{"formula": "MgMnV2O8", "sg": "#12", "xc": "r²SCAN+U", "remark": "the magnetic order is undecided", "net magnetic moment μ [μB/atom]": 0.25}
{"formula": "LaIrBr", "sg": "#164", "xc": "r²SCAN", "net magnetic moment μ [μB/atom]": 0.00}
{"formula": "Fe4GaB4", "sg": "#115", "xc": "r²SCAN", "net magnetic moment μ [μB/atom]": 0.83}
{"formula": "Ta4Se9", "sg": "#156", "xc": "r²SCAN+rVV10", "remark": "the magnetic order is undecided", "net magnetic moment μ [μB/atom]": 0.05}
{"formula": "Cr3O5", "sg": "#63", "xc": "r²SCAN+rVV10", "net magnetic moment μ [μB/atom]": 1.00}
{"formula": "TmCo2Si2", "sg": "#139", "xc": "r²SCAN", "remark": "4f moments left out", "net magnetic moment μ [μB/atom]": 0.00}
{"formula": "BiVO4", "sg": "#11", "xc": "r²SCAN", "net magnetic moment μ [μB/atom]": 0.00}
{"formula": "K2NaTlCa4Re4O20", "sg": "Pmma", "xc": "r²SCAN", "net magnetic moment μ [μB/atom]": 0.00}